DFT-PBEsol predicts that HfRuNi4 (space group F-43m) has a density of states N(E) averaged over approximately EF ± 0.2 eV of 1.374 states/eV per atom, a spin polarisation near the Fermi level of -41.68 % and a largest local magnetic moment (spin contribution) of 0.563 μB.